Calculated properties

- Sr2MgZn in R3m, (11-20) surface, 9.5 Å film: v2-sregTM computed band-gap energy 0.00 eV
- Sr3CaRh2Ag2N2 in #69: HSE06 transverse sound velocity v_t of the polycrystalline aggregate 2.501 km/s, Debye characteristic temperature from elastic data 297.5 K
- CaMgY2 intermetallic in #123, (110) surface, 10.6 Å thick film: r2SCAN+SOC surface energy γ 0.85 J/m^2
- La2Pt4ZnGa3 in P-4m2, neutral Pt-on-Ga antisite (5-fold site), 30-atom cell, from the pure elements: HSE06 (remark: doubtful: it includes the strain energy of another functional's geometry) formation energy E_f 0.47 eV
- BaZn2Al intermetallic in #160, point defect V_Zn[0] (site 1 of 2), pure-element reservoirs, 32-atom supercell: r²SCAN formation energy E_f 0.83 eV
- MoRu2Al in P4/mmm, (110) surface, 6.3 Å film: vdW-DF3-opt1 (remark: doubtful: it includes the strain energy of another functional's geometry) surface energy γ 2.73 J/m^2
- hafnium tantalum molybdenum carbide HfTa2MoC4 in #119, point defect Sn_Ta (site 1 of 2), with 6.25% tin: r²SCAN DOS within ~0.4 eV of E_F 0.335 states/eV per atom
- SbGaSe2Te, point defect I_Se (2-fold site) in a sheet, 1 in every 8 substituted: LDA (remark: doubtful) vacuum work function 5.24 eV